crystal  theory  closest Zn separation at the energetically most favourable adsorption site [Å]  height above the topmost atom of the clean surface at the most stable adsorption site [Å]  Bader partial charge at the energetically preferred site [e]  absolute Hirshfeld spin moment of the adatom at its most stable site [μB]
isolated Pd adatom on Zn(0001)  r2SCAN+rVV10  2.39  1.63  -0.39  0.00